Simulation summary

Within LAK on r2SCAN geometries, an O atom (neighbours Zn at 1.87 Å (which has 4 O), In at 2.03 Å (4 O), In at 2.09 Å (4 O); 2.02 Å from the defect) at an O vacancy holding one H (charge 0; as H on metal; the missing O was bonded to 3 In and 1 Zn; nearest metals In at 1.8 Å, Zn at 2.2 Å, In at 2.5 Å, In at 2.7 Å and In at 2.8 Å) in amorphous InGaZnO4 of low density (5.53 g/cm³) (remark: not checked against measurements; a learned potential made the glass; it may ionize in a larger cell; this form is never the stable one in HSE06) is found to have a ¹⁷O isotropic hyperfine coupling constant of -35.7 MHz, a smallest-magnitude principal value of the ¹⁷O hyperfine tensor of -26.0 MHz, an intermediate-magnitude principal component of the oxygen-17 hyperfine interaction of -26.1 MHz and a largest-magnitude ¹⁷O A-tensor principal component of -55.0 MHz.